Calculations on the reaction Ni* + 2 F* + 2 C2H6(g) → Ni vacancy + Ni(C2H5)2(g) + 2 HF(g) at a top Ni atom (originally bonded to 5 F) on (110) NiF2 surface (1.20 nm² supercell) with ωB97M-V//r2SCAN+rVV10 (remark: r2SCAN+rVV10 missed its lab check on which materials etch) yield an overall reaction energy, normalised to the number of atoms removed of 7.93 eV.
With DFT-HSE06, we obtain for the (V_O + H) complex near the SiO2/Si0.75Ge0.25(001) interface with Si0.75Ge0.25 coherently strained to Si (depth in Si0.75Ge0.25 = 0.3 Å, relative to interface 1) (remark: one site in one model; this method missed its lab check) an isotropic 29Si hyperfine splitting constant of the atom bearing the most spin density, in the 0 charge state of -397.7 MHz.
With PBEsol on HSE06 geometries, we obtain for substitutional Te adjacent to substitutional Sb in diamond cubic silicon (charge 0, spin 1/2, about C3v symmetry, nucleus: Sb with 3 Si at 2.54 Å and 1 Te at 3.25 Å, part of the defect, 4.05 Å from the atom with the most spin) (remark: the cell is far too small for this state; rough, as it's sensitive to the k-mesh; the isotropic part lacks core polarization; in a test radical the isotropic part was over 25% off the all-electron value) an isotropic ¹²¹Sb hyperfine coupling constant of 6.73 MHz and a b(¹²¹Sb) (hyperfine convention A∥ = a + 2b) of 1.27 MHz.
With rev-vdW-DF2, we obtain for the reaction cyclo[C(CH3)(SiCl)CHCHCHCH]* → cyclo[C(CH3)(Si)CHCHCHCH]* + Cl* on Si-terminated ZrSi2(021) (axes c < a < b) a silicon-chlorine distance in the activated complex (bond being broken) of 2.73 angstrom, an imaginary frequency of the transition state (magnitude, rigid slab) of 111 cm^-1, a net Bader charge of the adsorbate at the transition state of -0.62 e and a change in forward activation energy on including zero-point energy of 0.02 eV.
Calculations on Rh on Al's site in Al2SbAs [P-4m2] (an ordered alloy) with r2SCAN+rVV10 yield a shortest Rh–As separation, defect charge -1 of 2.44 angstrom and a distance of the Rh atom from the lattice site, charge -1 of 0.24 angstrom.
Calculations on the band of the antisymmetric C-H stretch of CH3 bonded to C (6 modes per cell) at the reacting site after the step SiH3(NiPr2) → SiH3* + NiPr2* on clean Ru(0001) (1.0 nm² surface cell) with DFT-PBEsol (remark: the product may have lower forms) yield an average length of the stretching bonds of 1.103 angstrom.
With RPBE, we obtain for a regular Si-O bond near the interface of HfO2/SiO2 on a Si0.75Ge0.25(001) layer strained to Si (1.7 Å into the amorphous SiO2 from interface 1, the upper (001) face of Si0.75Ge0.25 against SiO2, total charge 0, reaction: among the atoms of Si-O + H2O, a step that breaks Hf-O and O-H and forms O-H and Si-O) (remark: one path at one site in one model; a more direct path may be much lower; an end point may not be fully relaxed; not checked against measurements) a TS energy referenced to the separated reactants, neutral site and gas-phase H2O of 1.80 eV.
Calculations on an O atom (bonded to 4 Zn; 3.71 Å from the defect) at interstitial H (charge +1; as a hydroxyl; nearest metals Zn at 2.5 Å, Zn at 2.6 Å, Zn at 2.6 Å, Zn at 2.7 Å and Zn at 2.7 Å) in amorphous Ga-Zn mixed oxide with a molar Ga-to-Zn ratio of 1:5 with LAK on r2SCAN geometries (remark: such values missed their lab check; a learned potential made the glass; includes a lasting rearrangement of the glass; the sign means little, as η is near 1) yield a C_Q(¹⁷O) of 1.38 MHz.
Calculations on an O atom (bonded to 3 In; 2.40 Å from the defect) at interstitial H (charge -1; as a hydroxyl; nearest metals In at 2.5 Å, Ga at 2.7 Å, In at 2.8 Å, In at 2.8 Å and In at 3.1 Å) in amorphous In-Ga mixed oxide with a molar In-to-Ga ratio of 3:1 with HSE06 on r2SCAN geometries (remark: such values missed their lab check; a learned potential made the glass; metals trap two of the electrons, and in HSE06 such forms are almost never as stable as charge +1) yield a C_Q(¹⁷O) of 3.94 MHz.
Calculations on interstitial Li in InAl3P4 [P-43m] (an ordered alloy) with DD-RSH-CAM (remark: a lower state may be missing; this method missed its lab check) yield a highest stable charge state of 1 e and a lowest stable net charge of 0.00 e.
With rev-vdW-DF2 on r2SCAN+rVV10 geometries, we obtain for single Pb atom on suspended single-layer 1T-ZrS2 with one V_S in the top face (remark: not checked against measurements) a permeation barrier through the sheet from the upper side, relative to the adsorption site where the atom lands of 3.58 eV and a through-layer migration barrier for an atom landing on the lower face, relative to its landing site of 2.82 eV.
Calculations on a surface O atom (bonded to 3 Hf, and to Sn of the adsorbate; 1.3 Å below the adsorbate-free surface's top heavy atom) beside the adsorbed product of the step O-H* + Sn(NMe2)4 → O-Sn(NMe2)3* + HNMe2 on hydroxylated m-HfO2(-111) slab with 2.3 singly coordinated and 2.3 bridge-bonded OH groups per nm² of surface (at a coverage of 0.76/nm²) with HSE06 ΔSCF on r2SCAN+rVV10 geometries (remark: its lab check passed, but had no case like this; the product may have lower forms) yield an O 1s binding energy (referenced to the vacuum level of the adsorbate-free surface, calibrated to one measured line) of 534.98 eV and an O 1s CLS relative to the substrate component of -0.21 eV.
Calculations on an O atom (of a hydroxyl; neighbours Ga at 1.87 Å (which has 4 O), Ga at 1.96 Å (6 O); H at 0.976 Å; 0.98 Å from the defect) at interstitial H (charge +1; as a hydroxyl; nearest metals Ga at 2.4 Å, Ga at 2.5 Å, In at 3.0 Å, Ga at 3.2 Å and Ga at 3.3 Å) in amorphous In-Ga mixed oxide with a molar In-to-Ga ratio of 1:2 (spectral broadening 1 eV, measured ZnO peak used as the energy calibration standard) with r2SCAN with a full core hole (remark: not checked against measurements; a learned potential made the glass; includes a lasting rearrangement of the glass) yield an O K-edge peak absorption cross section (single peak) of 1.78 Mb.
Calculations on the band of the Zn-O stretch of OH bonded to Zn (mixed with the Zn-O stretch of O bonded to Si and Zn; one mode per cell) at the reacting site before the step Zn-O-H* + HfCl4 → Zn-O-HfCl3* + HCl (earlier: ZnMe2 binds at O-H and loses Me as CH4, then H2O replaces the grafted group's Me with OH, releasing CH4) on α-cristobalite SiO2(101) with 4.9 single silanols per nm² (1.6 nm² cell) with r2SCAN+rVV10 yield an average length of the stretching bonds of 1.807 angstrom and a Cartesian interatomic force constant along the bond of 17.8 eV/Å².
With r2SCAN+rVV10//rev-vdW-DF2, we obtain for the reaction Hf(cyclo[CCHCHCHCH])(CH3)2(Cp)* → Hf(CH3)2(Cp)* + cyclo[CCHCHCHCH]* on Si-terminated HfSi(210) (axes b < c < a) (remark: the same calculation in rev-vdW-DF2 missed its lab check; an adsorbate's ring lies on the surface, and has nearly left its metal) a transition-state energy relative to the adsorbed reactant of 1.01 eV.
With RPBE//r2SCAN+rVV10, we obtain for the reaction Sn* + 4 F* + 2 NH3(g) → Sn vacancy + SnF2(NH2)2(g) + 2 HF(g) at a top Sn atom (originally bonded to 5 O and 1 F) on fluorinated rutile SnO2(110), with 9.3 F per nm² (1.29 nm² cell) (remark: r2SCAN+rVV10 missed its lab check on which materials etch; sensitive to the slab's thickness) an overall reaction energy, normalised to the number of atoms removed of 3.47 eV.
Calculations on the acid dissociation [Sn(C2O4)(H2O)2] ⇌ [Sn(C2O4)(OH)]⁻ + H2O + H⁺ in aqueous solution (ligand, in any protonation state: oxalate) with LC-ωPBE-D3(BJ)/SMD//B3LYP-D4 with no outer waters and a literature proton hydration energy (remark: the same calculation in ωB97M-V/SMD missed its lab check; the method's mean absolute error on like measurements is 4.1 log units) yield a dissociation constant (pKa, 25 °C) of 3.9.
Calculations on Pt in an interstitial position in A-type lanthanum(III) oxide (in the lowest-lying minimum on its diffusion path) with DFT-PBEsol (remark: a rival form or path lies close; not checked against measurements) yield a relaxation volume (charge state +2, electron reservoir at the VBM) of 26.8 Å³ and a relaxation volume in charge state +2 with the Fermi level at the conduction band minimum of 27.5 Å³.
Calculations on the band of the Ge-H stretch of GeH bonded to three Ge (one mode per cell) at the reacting site after the step GeH4(g) → GeH3* + H* (at the two atoms of one dimer (bare Ge and bare Ge)) on bare Ge(001) slab with the (2×1) reconstruction (2.6 nm² surface cell) with r2SCAN+rVV10 (remark: the product may have lower forms) yield an average length of the stretching bonds of 1.545 angstrom and a Cartesian interatomic force constant along the bond of 14.8 eV/Å².
Calculations on monoclinic Hf0.5Zr0.5O2, space group P21/c, with Y on 3.12% and P on 3.12% of cation sites (stress-free, Hf15Zr15YPO64 SQS supercell, one configuration) with DFT-HSE06 (remark: not checked against measurements) yield a theoretical band gap (counting any defect levels) of 5.47 eV.
With r2SCAN+rVV10, we obtain for polar orthorhombic (Pca21) Hf0.5Zr0.5O2 with Sr on 6.25% of the cation sites and Ta on 12.5% of the cation sites (stress-free, one quasi-random Hf13Zr13Ta4Sr2O64 cell, single domain, axis 1 the long one and 3 along the polarization as counted from fluorite) (remark: not checked against measurements) a C11 of 332 GPa, a C22 of 374 GPa, a C33 of 385 GPa, a C23 of 132 GPa, a C13 of 109 GPa and a C12 of 133 GPa.
Calculations on Hf-site Sr adjacent to Zr-site La in ordered Hf0.5Zr0.5O2 [Pc, no. 7] (polar orthorhombic phase, Hf and Zr in alternate (001) planes, charge 0, spin 1/2, about C1 symmetry, nucleus: O with 2 Zr at 2.06 to 2.13 Å and 1 Hf at 2.15 Å, 2.75 Å from the atom with the most spin) with DFT-HSE06 (remark: the defect's images may have set the spin's place) yield a p-projected spin magnetization within the atom's PAW sphere of 0.021 electrons.
Calculations on the reaction AlH(CH3)2* → Al(CH3)2* + H* on Al-terminated RuAl(100) precovered with 1.9 tmm per nm² (1.07 nm² cell, tmm: trimethylenemethane) with rev-vdW-DF2 (remark: this method puts whole depositions too far uphill) yield a ΔE of reaction with adsorbates at infinite separation of 0.77 eV.
With r2SCAN+rVV10, we obtain for the etch step (*Ge)(*Si)(*SiH)GeF + HF(g) + H2O(g) → (*Ge)(*Si)GeF2 + *SiH2 + H2O(g) (HF breaking the Ge-Si dimer bond, with H2O as the proton's relay) on (100) surface of Si0.5Ge0.5 in the 2×1 reconstruction with one H at each end of every dimer (Ge bound before reaction to one F (1.77 Å), two Si (2.40 and 2.46 Å) and another Ge (2.44 Å), of which the 2.46 Å bond breaks, 1.22 nm² in-plane cell) (remark: its k-points omit Γ, so the gap may be too wide; one random arrangement of the alloy) a vacuum-aligned lowest unoccupied level of the product slab, free of gaseous products of -3.69 eV.